Computed values

We ran PET-OMat-S (machine-learned potential) on Fe₂PtPd (P4/mmm) and found that its atomic volume is 13 Å^3/atom. When ordered Cd₀.₂₅Hg₀.₇₅S (Amm2) is calculated with TM, the atomic volume is 27 Å^3/atom. When Ag₃Ga₂AlSeS₅ (P1) is calculated with r²SCAN, the atomic volume is 22 Å^3/atom. When TaV₂N₃ (R32) is calculated with LAK, the atomic volume is 10 Å^3/atom. When Cu₂AlGaBr₈ (C2) is calculated with r²SCAN, the atomic volume is 30 Å^3/atom. When TlInF₃ (C2/m) is calculated with PET-MAD-S 1.6 (machine-learned potential), the atomic volume is 18 Å^3/atom. When Pt₄NiPd₃Au₄Ga₄ (I4mm) is calculated with PBEsol, the atomic volume is 15 Å^3/atom. When WTa₂Ru₅ (Fmm2) is calculated with HISS, the atomic volume is 15 Å^3/atom. We ran SevenNet-0 (machine-learned potential) on PtAg₄Cu₃ (Pmmm) and found that its atomic volume is 15 Å^3/atom. When YWN₂ (Pnma) is calculated with PBEsol, the atomic volume is 12 Å^3/atom. We ran MACE-MPA-0 (machine-learned potential) on Ti6NbMoCo4 (I4/mmm) and found that its atomic volume is 14 Å^3/atom. We ran MACE-MPA-0 (machine-learned potential) on CaPtPdIn (F4̄3m) and found that its atomic volume is 19 Å^3/atom.